Computed values

## rock-salt cesium iodide, +2% biaxial strain in the (111) plane
PBEsol results
lattice constant a: 7.665 Å
density: 3.838 g/cm³
mean distance to the nearest neighbour: 3.832 Å
shortest distance from Cs to its first shell of neighbours: 3.832 Å
longest distance from Cs to its first shell of neighbours: 3.832 Å
strain normal to the (111) plane: -2.783 %
measured: unstrained CsI (cubic, Pm-3m): density = 4.51 g/cm³ (298 K); unstrained CsI (β, rock-salt, Fm-3m): a = 7.66 Å

## In (indium) (P6/mmm)
PBEsol results
remark: doubtful
mean distance to the nearest neighbour: 3.034 Å
mean distance from the In site to its 6 nearest neighbours: 3.127 Å

## ordered Si<sub>0.5</sub>Ge<sub>0.5</sub> (Pm), -3% uniaxial strain along [001]
Tersoff (force field) results
energy relative to the unstrained cell: 8.643 meV/atom
uniaxial stress, positive in tension: -4.270 GPa

## ordered WSe<sub>0.75</sub>Te<sub>1.25</sub> (P3m1), +1.6% biaxial strain in the (0001) plane, other dimensions held
HSE06@PBE results
calculated band gap: 1.01 eV